DFT results

| Crystal | Case | Functional | Remark | Result |
|---|---|---|---|---|
| Al(N(CH3)2)(hfac) adsorbed on Al/Cu-terminated η2-CuAl(001) (axes b < c < a) | hfac: hexafluoroacetylacetonate | optB88-vdW//rev-vdW-DF2 | the same calculation in rev-vdW-DF2 missed its lab check | formation energy with respect to solid Al and gas-phase CH4, NH3, H2O, HF and H2 5.78 eV |
| bare GaN(10-10) | ordered monolayer of the thiol C11H24OS (R-SH → RS* + H*, R = 11-hydroxyundecyl, H* on a surface anion), 3.04 molecules per nm², 1 per cell | rev-vdW-DF2 | this kind of calculation missed its lab check | monolayer height, measured from the uncoated surface's highest atom to the molecules' highest atom with H omitted 9.7 angstrom |
| Si(100)-(2×1), with one F on each dimer atom | Sn atom (bonded to 4 N) of intact adsorbed Sn(NMe2)4, coverage 0.85 per nm² | r²SCAN ΔSCF on r²SCAN+rVV10 geometries | not checked against measurements; at best metastable, as a reacted form is lower | initial-state part of the Sn 3d5/2 shift (relative to Sn bonded to 4 N in gaseous Sn(NMe2)4) 2.51 eV |
| anatase (TiO2) | Y–N complex (Y_Ti–N_O), charge -1, spin 1/2, about C2v symmetry, nucleus: Ti with 5 O at 1.92 to 1.99 Å and 1 N at 1.97 Å, 1.97 Å from the atom with the most spin, mean of 2 alike | r²SCAN on HSE06 geometries | this charge is never the stable one | e²qQ/h of ⁴⁷Ti -8.99 MHz; integrated spin magnetization in the atom's Voronoi volume -0.025 electrons |